Simulation summary

| Crystal | System | Functional | Remark | Result |
|---|---|---|---|---|
| 2×1-reconstructed Ge(100) slab with both atoms of every dimer singly H-terminated | C atom (in C6H18N3Zr; bonded to 3 H and N; one of 6 alike) of the adsorbed product of the step Ge-H* + Zr(NMe2)4 → Ge-Zr(NMe2)3* + HNMe2, coverage = 0.78/nm2 | HSE06 ΔSCF on r2SCAN+rVV10 geometries | its lab check passed, but had no case like this; the product may have lower forms | core-level C 1s binding energy (from the vacuum level of the adsorbate-free surface, calibrated to one measured line) 290.94 eV |
| hydroxylated m-HfO2(-111) slab with 2.3 singly coordinated and 2.3 bridge-bonded OH groups per nm² of surface | C atom (in C6H15O3Ti; bonded to H, O and 2 C; one of 2 alike) of the adsorbed product of the step O-Ti(OiPr)3* + H2O → O-Ti(OH)(OiPr)2* + iPrOH (earlier: Ti(OiPr)4 binds at O-H and loses OiPr as iPrOH), coverage = 0.76/nm2 | HSE06 ΔSCF on r2SCAN+rVV10 geometries | its lab check passed, but had no case like this; the product may have lower forms | core-level C 1s binding energy (from the vacuum level of the adsorbate-free surface, calibrated to one measured line) 291.39 eV |
| bare W(110) | C atom (in C2H6Ga; bonded to 3 H and Ga) of the adsorbed product of the step GaMe3 → GaMe2* + Me*, coverage 0.88 per nm² | r2SCAN ΔSCF on r2SCAN+rVV10 geometries | its lab check passed, but had no case like this; the product may have lower forms | core-level C 1s binding energy (from the Fermi level, calibrated to one measured line) 283.42 eV |
| pristine Co(0001) | C atom (bonded to H and 2 C, and to 2 Co of the surface) of intact adsorbed benzotriazole, coverage = 1.19/nm2 | PBEsol ΔSCF on r2SCAN+rVV10 geometries | its lab check passed, but had no case like this | core-level C 1s binding energy (from the Fermi level, calibrated to one measured line) 284.95 eV |
| clean (-111)-oriented monoclinic ZrO2 surface | C atom (in CH3Cl2Si; bonded to 3 H and Si) of reacted SiMeCl3 (split into CH3Cl2Si (on O and Zr) and Cl (on Zr)), coverage = 0.75/nm2 | HSE06 ΔSCF on r2SCAN+rVV10 geometries | its lab check passed, but had no case like this; other products may be lower | core-level C 1s binding energy (from the vacuum level of the adsorbate-free surface, calibrated to one measured line) 290.03 eV |
| (101) facet of SiO2 in the α-cristobalite phase capped with 4.9 F per nm² | C atom (bonded to 3 H and C; C-C 1.52 Å) of intact adsorbed Hf(NEtMe)4, coverage = 0.61/nm2 | PBEsol ΔSCF on r2SCAN+rVV10 geometries | its lab check passed, but had no case like this | core-level C 1s binding energy (from the vacuum level of the adsorbate-free surface, calibrated to one measured line) 290.96 eV |
| pristine Ru(0001) | C atom (bonded to 3 H and C) of intact adsorbed BuPO3H2, coverage = 0.63/nm2 | RPBE ΔSCF on r2SCAN+rVV10 geometries | its lab check passed, but had no case like this | core-level C 1s binding energy (from the Fermi level, calibrated to one measured line) 284.30 eV |
| amorphous Al2O3 with a surface OH density of 7.2 nm⁻² | C atom (in a molecule with no bond to the surface; bonded to O and W; one of 6 alike) of intact adsorbed W(CO)6, coverage = 0.90/nm2 | PBEsol ΔSCF on r2SCAN+rVV10 geometries | its lab check passed, but had no case like this; one small patch, and a learned potential made the glass; the surface is metastable, as it has a lower form; a bond of the surface opens | core-level C 1s binding energy (from the vacuum level of the adsorbate-free surface, calibrated to one measured line) 292.48 eV |
| pristine Al(111) | C atom (in C11H10Co2O5; bonded to 3 H and C; one of 3 alike) of the adsorbed product of the step CCTBA → CO* + C11H10Co2O5* (CCTBA dissociates at its Co-C bond), coverage = 0.91/nm2 | r2SCAN ΔSCF on r2SCAN+rVV10 geometries | its lab check passed, but had no case like this; the product may have lower forms | core-level C 1s binding energy (from the Fermi level, calibrated to one measured line) 284.65 eV |
| bare bixbyite In2O3(111) | C atom (bonded to O and 2 C) of intact adsorbed hexafluoroacetylacetone (enol), coverage 0.56 per nm² | HSE06 ΔSCF on r2SCAN+rVV10 geometries | its lab check passed, but had no case like this | core-level C 1s binding energy (from the vacuum level of the adsorbate-free surface, calibrated to one measured line) 291.92 eV |
| hexagonal La2O3(0001) hydroxylated to 10.0 OH groups/nm² | C atom (in C4H10Al; bonded to 3 H and C; one of 2 alike) of the adsorbed product of the step O-H* + AlEt3 → O-AlEt2* + C2H6, coverage = 0.83/nm2 | PBEsol ΔSCF on r2SCAN+rVV10 geometries | its lab check passed, but had no case like this; one of several forms of this termination; the surface is metastable, as it has a lower form; the product may have lower forms; a little less sure, as it converged slowly | core-level C 1s binding energy (from the vacuum level of the adsorbate-free surface, calibrated to one measured line) 288.76 eV |
| pristine Cu(100) | C atom (in C2H6N; bonded to 3 H and N; one of 2 alike) of the adsorbed product of the step Ti(NMe2)4 → Ti(NMe2)3* + NMe2*, coverage = 0.99/nm2 | r2SCAN ΔSCF on r2SCAN+rVV10 geometries | its lab check passed, but had no case like this; the product may have lower forms | core-level C 1s binding energy (from the Fermi level, calibrated to one measured line) 285.24 eV |
| pristine (110) facet of rutile-type TiO2 | C atom (in C2H5Zn; bonded to 3 H and C) of the adsorbed product of the step ZnEt2 → ZnEt* + Et*, coverage = 0.87/nm2 | r2SCAN ΔSCF on r2SCAN+rVV10 geometries | its lab check passed, but had no case like this; the product may have lower forms | core-level C 1s binding energy (from the vacuum level of the adsorbate-free surface, calibrated to one measured line) 290.11 eV |
| bare (10-10)-oriented β-Si3N4 surface | C atom (bonded to 2 H, C and Zn; C-C 1.52 Å, C-Zn 2.07 Å) of intact adsorbed ZnEt2, coverage = 0.76/nm2 | r2SCAN ΔSCF on r2SCAN+rVV10 geometries | its lab check passed, but had no case like this; at best metastable, as a reacted form is lower | core-level C 1s binding energy (from the vacuum level of the adsorbate-free surface, calibrated to one measured line) 289.41 eV |
| (0001)-oriented wurtzite-phase ZnO, surface-hydroxylated to 5.6 bridging OH groups/nm² | C atom (bonded to O and 2 C) of intact adsorbed hexafluoroacetylacetone (enol), coverage = 0.92/nm2 | HSE06 ΔSCF on r2SCAN+rVV10 geometries | its lab check passed, but had no case like this; the slab has an unscreened polarization field; the slab's own field lowers the top's lines by roughly 0.2 eV against the substrate's; a bond of the surface opens | core-level C 1s binding energy (from the vacuum level of the adsorbate-free surface, calibrated to one measured line) 289.89 eV |
| 2×1-reconstructed Si(100) slab with both atoms of every dimer singly F-terminated | C atom (in C5H2F6O2; bonded to O and 2 C) of reacted hexafluoroacetylacetone (enol) (inserted into a surface Si-Si bond), coverage = 0.85/nm2 | PBEsol ΔSCF on r2SCAN+rVV10 geometries | its lab check passed, but had no case like this; other products may be lower | core-level C 1s binding energy (from the vacuum level of the adsorbate-free surface, calibrated to one measured line) 292.45 eV |
| bare Mo(110) | C atom (bonded to H and 2 C, and to 2 Mo of the surface; one of 2 alike) of intact adsorbed RuCp2, coverage 0.89 per nm² | RPBE ΔSCF on r2SCAN+rVV10 geometries | its lab check passed, but had no case like this; partly dissociated, with a bond stretched by over 18% | core-level C 1s binding energy (from the Fermi level, calibrated to one measured line) 284.18 eV |
| amorphous InGaZnO4 with a surface OH density of 6.9 nm⁻² | C atom (in C8H20N2OTa; bonded to N and 3 C) of the adsorbed product of the step O-Ta(NtBu)(NEt2)2* + H2O → O-Ta(NtBu)(NEt2)(OH)* + HNEt2 (earlier: Ta(NtBu)(NEt2)3 binds at O-H and loses NEt2 as HNEt2), coverage = 0.86/nm2 | PBEsol ΔSCF on r2SCAN+rVV10 geometries | its lab check passed, but had no case like this; one small patch, and a learned potential made the glass; the surface is metastable, as it has a lower form; the product may have lower forms | core-level C 1s binding energy (from the vacuum level of the adsorbate-free surface, calibrated to one measured line) 290.11 eV |
| clean AlN(10-10) | C atom (in C6H18N3Ti; bonded to 3 H and N; C-N 1.47 Å; one of 5 alike) of the adsorbed product of the step Ti(NMe2)4 → Ti(NMe2)3* + NMe2*, coverage = 1.08/nm2 | r2SCAN ΔSCF on r2SCAN+rVV10 geometries | its lab check passed, but had no case like this; the product may have lower forms | core-level C 1s binding energy (from the vacuum level of the adsorbate-free surface, calibrated to one measured line) 290.84 eV |
| bare Ta(110) | C atom (in CH3; bonded to 3 H, and to 3 Ta of the surface) of the adsorbed product of the step GaMe3 → GaMe2* + Me*, coverage 0.81 per nm² | PBEsol ΔSCF on r2SCAN+rVV10 geometries | its lab check passed, but had no case like this; the product may have lower forms | core-level C 1s binding energy (from the Fermi level, calibrated to one measured line) 284.32 eV |